Calculated properties

hexagonal La2O3, oxygen vacancy defect adjacent to an oxygen vacancy defect (VO–VO), charge +1, spin 1/2, on the O site with 6 La at a mean 2.73 Å and the O site with 4 La at a mean 2.39 Å, about Cs symmetry, nucleus: La with 6 O at 2.33 to 2.74 Å, 6.69 Å from the atom with the most spin by r²SCAN on HSE06 geometries (remark: hardly checked against measurements for such a metal; the orbital term is left out, and may be large; the isotropic part lacks core polarization) => isotropic HFCC for lanthanum-139 128 MHz, b(¹³⁹La) (A∥ = a_iso + 2b) 18.1 MHz
hydroxylated MgO(111) with 13.1 bridging OH groups nm⁻², reaction O-Mg(C5H5)* + H2O → O-Mg(OH)* + CpH (co-reactant's ligand exchange; following O-H* + MgCp2 → O-Mg(C5H5)* + CpH; the grafted Mg is bonded to one O and two OH of the surface), surface cell area 0.91 nm² by HSE06-D3(BJ)//r²SCAN+rVV10 (remark: not checked against measurements) => adsorption energy prior to reaction, negative for binding -0.74 eV, reaction energy ΔE, separated reactants → separated products 0.46 eV, energy of the adsorbed products relative to the separated reactants, before desorption 0.05 eV, desorption energy of the gaseous product 0.40 eV
Sn_2 cluster adsorbed on Ta(110), minimum-energy configuration found, non-reacted with the surface by r²SCAN+rVV10 (remark: this method missed its lab check) => cluster binding energy per atom vs. separated adatoms on the surface (positive = bound) 0.16 eV, dissociation energy for loss of one atom as an isolated adatom 0.33 eV, energy released per atom on forming the adsorbed cluster from free gas-phase atoms (positive if exothermic) 4.50 eV
the gas-phase reaction TiCp(NMe2)3 → Ti(NMe2)3 + Cp by a collision-limit estimate on PBE0-D3(BJ) (remark: not checked against measurements) => log₁₀ of the upper-bound high-pressure-limit rate coefficient in s⁻¹ at 200 °C -14.7, log₁₀ of the upper-bound high-pressure-limit rate coefficient in s⁻¹ at 300 °C -8.6, log₁₀ of the upper-bound high-pressure-limit rate coefficient in s⁻¹ at 400 °C -4.3